DFT results

Task: estimate the r²SCAN on HSE06 geometries result for Co on Al's site in α-Al2O3 (R-3c) (charge -2, spin 1, about C3 symmetry, nucleus: O with 4 Al at 1.81 to 2.08 Å, 4.23 Å from the atom with the most spin, mean of 3 alike) (remark: the sign means little, as η is near 1).
Answer: quadrupole coupling eQVzz/h of ¹⁷O 2.08 MHz

Q: What does r²SCAN ΔSCF give for a Zn atom (with a share of the trapped electrons; neighbours O at 1.98, 2.04 and 2.07 Å; nearest metal Zn at 2.60 Å; 1.57 Å from the defect) at an O vacancy (charge 0; the missing O was bonded to 4 Zn; nearest metals Zn at 1.6 Å, Zn at 1.9 Å, Zn at 1.9 Å, Zn at 3.0 Å and In at 3.6 Å) in amorphous indium gallium zinc oxide with an atomic ratio of In:Ga:Zn = 1:1:4 (remark: not checked against measurements; a learned potential made the glass)?
A: The core-level Zn 2p binding-energy shift (relative to its element's mean in the defect-free film) is -0.10 eV.

Task: estimate the RPBE result for Mg diffusion along the coincidence interface between Cu (111) and the O-terminated (0001) face of α-quartz SiO₂ (lattices matched 4:1 by surface cells, in-plane rotation 0°, SiO₂ lattice strained to fit by 2.8% and 2.8%) (remark: the same calculation in r2SCAN missed its lab check; an idealized interface; the defect probably lies lower away from the interface).
Answer: segregation energy from its most stable site in bulk Cu (negative if bound) -2.66 eV

Task: estimate the transition-state theory with Eckart tunneling on ωB97M-V//ωB97X-D3(BJ) result for the gas-phase oxidative addition RhCp(CO) + HF → RhHCpF(CO) (remark: this method missed its lab check on rates; may be far slower at low pressure).
Answer: log10 of the reaction probability per collision (100 °C, high-pressure limit) -5.7, log10 of the reaction probability per collision (200 °C, high-pressure limit) -5.4, log10 of the reaction probability per collision (300 °C, high-pressure limit) -5.2 and log10 of the reaction probability per collision (400 °C, high-pressure limit) -5.0

Q: What does r²SCAN on r²SCAN+rVV10 geometries give for a Si atom (bonded to 2 H and 2 N, and to N of the surface) of intact adsorbed SiH2(NEt2)2 on uncovered, distorted (100) face of TaN in its cubic phase (areal coverage of 0.65 per square nanometer) (remark: the thin slab distorts; the surface is metastable, as it has a lower form)?
A: The Bader charge of Si (ground state) is 2.88 e, the Bader charge of Si (with the core hole, counting its charge) is 2.28 e and the adsorbate's gain of Bader electrons with the core hole (which overstates the charge transfer) is 0.76.

Q: What does r²SCAN+rVV10 on r²SCAN geometries give for the recoil ejection of Br from the surface of clean Mo(110) + 10.7 Br/nm² (Br recoil perpendicular to and away from the surface, outermost site, 1 Br–Mo surface bond, cell area 0.84 nm², 0 K) (remark: the same calculation in r2SCAN missed its lab check on differences between elements' cohesive energies)?
A: The frozen-atom removal energy (to take neutral Br far away with every atom frozen) is 2.77 eV.

Task: estimate the RPBE//r²SCAN+rVV10 result for the reaction Ga* + F* + CF3COOH(g) → Ga(CF3COO)* + HF(g) at a top Ga atom (originally bonded to 3 F and 2 O) on (010) surface of fluorinated β-Ga₂O₃, 11.6 F atoms/nm² (cell area 1.37 nm²) (remark: not checked against measurements; the surface is metastable, as it has a lower form).
Answer: reaction energy of the ligand's uptake -0.36 eV

Q: What does HSE06//r²SCAN+rVV10 give for amorphous Si₂N₂O with NH₂ (1.7 nm⁻²), OH (3.4 nm⁻²) and NH (3.4 nm⁻²), after adsorption of HCl at 6.8 nm⁻² (cell area 1.18 nm²) (remark: a rebuilt layer, which a real surface needn't reach; one patch of a glass that a learned potential made; the starting surface has a lower form)?
A: The shift of the vacuum level from the unmodified surface (against the potential deep in the slab) is 1.33 eV.

Q: What does r²SCAN with half a core hole give for an O atom (neighbours Ga at 1.85 Å (which has 5 O), Ga at 1.98 Å (5 O), In at 2.23 Å (6 O)) in amorphous In-Ga oxide (In:Ga = 1:2) (defect-free, quenched sample 7, 1 eV broadening, energy scale calibrated to ZnO's measured peak) (remark: not checked against measurements; a learned potential made the glass)?
A: The peak cross-section of the O K-edge absorption (1st of 5 peaks) is 0.92 Mb, the peak cross-section of the O K-edge absorption (2nd of 5 peaks) is 0.97 Mb, the peak cross-section of the O K-edge absorption (3rd of 5 peaks) is 0.74 Mb, the peak cross-section of the O K-edge absorption (4th of 5 peaks) is 0.74 Mb and the peak cross-section of the O K-edge absorption (5th of 5 peaks) is 0.49 Mb.

Q: What does HSE06 (partly with r²SCAN force constants) + T-matrix give for chromium on the germanium site (Cr_Ge) in zinc-blende GeSi (ordered model, q = -1, spin moment 3 μB) (remark: not checked against measurements; leaves out scattering by the defect's spin or reorientation; rough, as its electronic state depends on the k-points; the real, disordered material conducts heat much less well; rough, as an atom is too loosely held to be harmonic)?
A: The lowest resonant phonon-scattering frequency (sharp or broad, from the scattering phase shifts) is 0.56 THz.

Task: estimate the HSE06 on r²SCAN+rVV10 geometries result for cubic rocksalt (B1) ZnO doped with hafnium on 4.17% of the cation sites, charge-balanced by vacancies on 4.17% of the cation sites (0 GPa, Zn₄₄Hf₂O₄₈ quasirandom supercell, single configuration) (remark: not checked against measurements).
Answer: highest filled level relative to the wurtzite phase's (aligned at the anions) -0.22 eV and lowest empty level relative to the wurtzite phase's (aligned at the anions) 0.32 eV

Q: What does rev-vdW-DF2 give for SiH3N(CH3)2 adsorbed on Si-terminated tetragonal MoSi2(112) precovered with 3.6 (Cp) per nm² (A = 1.65 nm²) (remark: this method missed its lab check on clean surfaces; the search may have missed a lower arrangement of the layer)?
A: The adsorption energy (negative if bound) is -0.39 eV.

Task: estimate the HSE06 on r²SCAN geometries result for a Zn atom (neighbours O at 1.93, 1.97, 1.98 and 2.13 Å; nearest metal Zn at 2.78 Å; 2.7 Å from the defect) at interstitial H (charge +1; as a hydroxyl; nearest metals Zn at 2.5 Å, Zn at 2.5 Å, Zn at 2.7 Å, Zn at 2.7 Å and In at 2.8 Å) in amorphous In-Zn mixed oxide with a molar In-to-Zn ratio of 1:2 (remark: such values missed their lab check; a learned potential made the glass).
Answer: quadrupole coupling C_Q of ⁶⁷Zn 23.2 MHz and field-gradient asymmetry η 0.66

Task: estimate the r²SCAN on HSE06 geometries result for a gallium–titanium defect pair (Ga_Zr–Ti_Zr) in monoclinic zirconium dioxide (P2₁/c) (charge 0, spin 1/2, about C1 symmetry, nucleus: O with 1 Ti at 2.08 Å and 3 Zr at 2.19 to 2.38 Å, 2.47 Å from the atom with the most spin) (remark: a lower, rearranged state exists; the sign means little, as η is near 1).
Answer: quadrupole coupling eQVzz/h of ¹⁷O -1.81 MHz

Q: What does r²SCAN+rVV10 give for an unsupported (111) nanosheet comprising 6 cationic layers of orthorhombic Pca21-ZrO₂ (Ps ∥ c, OH⁻-covered positive face and H⁺-covered negative face (1 each), 2 Al on Zr and 1 V_O per 46 Å² cell, dopants in the surface cation layer under the OH⁻) (remark: not checked against measurements; includes a lasting rearrangement of the host)?
A: The solution energy (taking up corundum and giving off monoclinic ZrO2) is 0.542 eV per Al.

Q: What does r²SCAN give for C on O's site with added H near the interface of amorphous HfO2 on amorphous InGaZnO4 (3.1 Å into the amorphous InGaZnO4 from interface 1) (remark: one site in one model; one charge is only metastable; the passivant doesn't stay bonded at the defect; includes a wider rearrangement of the stack; an unsure charge correction; its depth differs with its charge; the same calculation in HSE06 missed its lab check)?
A: The transition level above valence band of amorphous InGaZnO4 (+7/+6) is 4.90 eV.